Simulation summary

InAs0.5625P0.4375/InAs0.125P0.875 on InP(001) | HSE06 + spin-orbit coupling | CBO (InAs0.125P0.875 − InAs0.5625P0.4375) 0.199 eV | VBO (InAs0.5625P0.4375 − InAs0.125P0.875) 0.269 eV | calculated band gap Eg of InAs0.5625P0.4375 0.767 eV | calculated band gap Eg of InAs0.125P0.875 1.23 eV
In0.3125Ga0.6875As/Al0.625Ga0.375As0.8125Sb0.1875 heterostructure (substrate: In0.25Al0.75As(001)) | HSE06 + spin-orbit coupling | CBO (Al0.625Ga0.375As0.8125Sb0.1875 − In0.3125Ga0.6875As) 0.789 eV | VBO (In0.3125Ga0.6875As − Al0.625Ga0.375As0.8125Sb0.1875) 0.124 eV | calculated band gap Eg of In0.3125Ga0.6875As 0.801 eV | calculated band gap Eg of Al0.625Ga0.375As0.8125Sb0.1875 1.71 eV
In0.25Ga0.75As/In0.6875Al0.3125P heterostructure (substrate: In0.25Ga0.75As(001)) | HSE06 + spin-orbit coupling | CBO (In0.6875Al0.3125P − In0.25Ga0.75As) 0.596 eV | VBO (In0.25Ga0.75As − In0.6875Al0.3125P) 0.611 eV | calculated band gap Eg of In0.25Ga0.75As 0.883 eV | calculated band gap Eg of In0.6875Al0.3125P 2.09 eV
Al0.1875Ga0.8125As/AlAs on GaAs(001) | HSE06 + spin-orbit coupling | CBO (AlAs − Al0.1875Ga0.8125As) -0.0410 eV | VBO (Al0.1875Ga0.8125As − AlAs) 0.478 eV | calculated band gap Eg of Al0.1875Ga0.8125As 1.53 eV | calculated band gap Eg of AlAs 1.97 eV
β-Al0.25In0.5Ga1.25O3/β-Al0.5Ga1.5O3 heterostructure (substrate: β-Al1.25In0.5Ga0.25O3(−201)) | a dielectric-dependent hybrid + spin-orbit coupling | CBO (β-Al0.5Ga1.5O3 − β-Al0.25In0.5Ga1.25O3) 0.300 eV | calculated band gap Eg of β-Al0.25In0.5Ga1.25O3 4.66 eV | calculated band gap Eg of β-Al0.5Ga1.5O3 5.28 eV
Si0.9375Sn0.0625/Si heterostructure (substrate: Si0.71875Ge0.28125(001)) | HSE06 + spin-orbit coupling | CBO (Si − Si0.9375Sn0.0625) -0.139 eV | VBO (Si0.9375Sn0.0625 − Si) 0.115 eV | calculated band gap Eg of Si0.9375Sn0.0625 0.963 eV | calculated band gap Eg of Si 0.940 eV
AlAs0.25Sb0.75/CdS0.1875Se0.8125 heterostructure (substrate: GaSb(110)) | HSE06 + spin-orbit coupling (remark: this method failed a lab check: barrier for electrons) | CBO (CdS0.1875Se0.8125 − AlAs0.25Sb0.75) -1.20 eV
NaSbO3/LaAlO3 heterostructure (substrate: NdGaO3(001)) | a dielectric-dependent hybrid + spin-orbit coupling (remark: this method failed a lab check: barrier for electrons) | CBO (LaAlO3 − NaSbO3) 2.76 eV
GaAs0.8125P0.1875/In0.5Ga0.5P heterostructure (substrate: GaAs(001)) | HSE06 + spin-orbit coupling | CBO (In0.5Ga0.5P − GaAs0.8125P0.1875) 0.0778 eV | VBO (GaAs0.8125P0.1875 − In0.5Ga0.5P) 0.403 eV | calculated band gap Eg of GaAs0.8125P0.1875 1.46 eV | calculated band gap Eg of In0.5Ga0.5P 1.94 eV
In0.5Ga0.5As0.9375Sb0.0625/Al0.75Ga0.25As0.5Sb0.5 heterostructure (substrate: InP(001)) | HSE06 + spin-orbit coupling | CBO (Al0.75Ga0.25As0.5Sb0.5 − In0.5Ga0.5As0.9375Sb0.0625) 0.982 eV | VBO (In0.5Ga0.5As0.9375Sb0.0625 − Al0.75Ga0.25As0.5Sb0.5) 0.0131 eV | calculated band gap Eg of In0.5Ga0.5As0.9375Sb0.0625 0.562 eV | calculated band gap Eg of Al0.75Ga0.25As0.5Sb0.5 1.56 eV
Si0.28125Ge0.71875/Si0.96875Ge0.03125 on Si(001) | HSE06 + spin-orbit coupling | CBO (Si0.96875Ge0.03125 − Si0.28125Ge0.71875) -0.253 eV | VBO (Si0.28125Ge0.71875 − Si0.96875Ge0.03125) 0.720 eV | calculated band gap Eg of Si0.28125Ge0.71875 0.630 eV | calculated band gap Eg of Si0.96875Ge0.03125 1.10 eV
GaSb/InP heterostructure (substrate: InAs0.0625P0.9375(001)) | HSE06 + spin-orbit coupling | CBO (InP − GaSb) -0.544 eV | VBO (GaSb − InP) 1.25 eV | calculated band gap Eg of GaSb 0.658 eV | calculated band gap Eg of InP 1.36 eV
Ge/Si0.625Ge0.375 on Si(110) | HSE06 + spin-orbit coupling | CBO (Si0.625Ge0.375 − Ge) -0.0632 eV | VBO (Ge − Si0.625Ge0.375) 0.685 eV | calculated band gap Eg of Ge 0.173 eV | calculated band gap Eg of Si0.625Ge0.375 0.795 eV
InAs/In0.0625Al0.9375As0.25Sb0.75 heterostructure (substrate: InP(001)) | HSE06 + spin-orbit coupling | CBO (In0.0625Al0.9375As0.25Sb0.75 − InAs) 1.08 eV | VBO (InAs − In0.0625Al0.9375As0.25Sb0.75) -0.160 eV | calculated band gap Eg of InAs 0.319 eV | calculated band gap Eg of In0.0625Al0.9375As0.25Sb0.75 1.23 eV
β-Ga2O3/β-AlGaO3 on β-AlGaO3(−201) | a dielectric-dependent hybrid + spin-orbit coupling | CBO (β-AlGaO3 − β-Ga2O3) 0.870 eV | calculated band gap Eg of β-Ga2O3 5.24 eV | calculated band gap Eg of β-AlGaO3 6.33 eV
Si0.9375Sn0.0625/Si0.9375Ge0.0625 heterostructure (substrate: Si(001)) | HSE06 + spin-orbit coupling | CBO (Si0.9375Ge0.0625 − Si0.9375Sn0.0625) 0.0365 eV | VBO (Si0.9375Sn0.0625 − Si0.9375Ge0.0625) 0.191 eV | calculated band gap Eg of Si0.9375Sn0.0625 0.846 eV | calculated band gap Eg of Si0.9375Ge0.0625 1.07 eV